* amorphous InGaZnO4, O atom (bonded to 1 In and 3 Zn; 3.74 Å from the defect) at an O vacancy holding one H (charge -1; as H on metal; the missing O was bonded to 1 In and 3 Zn; nearest metals Zn at 1.7 Å, Zn at 1.9 Å, Zn at 2.6 Å, In at 3.1 Å and Ga at 3.3 Å): LAK on r²SCAN geometries (remark: such values missed their lab check; a learned potential made the glass; metals trap two of the electrons, and in HSE06 such forms are almost never as stable as charge +1) ¹⁷O quadrupolar coupling constant C_Q -2.30 MHz